Simulation summary

compound  space group  functional  result
Cu5Zn2Al2  No. 12  r2SCAN  ρλ product along the least favorable axis 12.5 ×10⁻¹⁶ Ω m²
C2H8Br2N2Zn  No. 46  r2SCAN+rVV10  formation energy from the elements -0.45 eV/atom
V4FeGe3  No. 140  r2SCAN  computed band gap 0.00 eV
C14H14Cl2HgN2O  No. 2  r2SCAN+SOC  valence-band spin splitting Δ_v 0.00 meV; spin-splitting parameter α of the valence band 0.00 eV Å; conduction-band spin splitting 0.00 meV; conduction-band spin-splitting coefficient α 0.00 eV Å
Hg3TeS2  No. 9  r2SCAN+rVV10  elastic constant C44 11.9 GPa; elastic constant C55 10.9 GPa; elastic constant C66 16.0 GPa; elastic constant C15 6.0 GPa; elastic constant C25 -5.6 GPa; elastic constant C35 -1.0 GPa
PbMn5Br12  No. 12  HSE06  max abs(m) in Mn atomic spheres 4.59 μB
HoRh  No. 221  r2SCAN  bulk modulus B_0 125 GPa
Y4U2O11  No. 5  HSE06  computed band gap 3.05 eV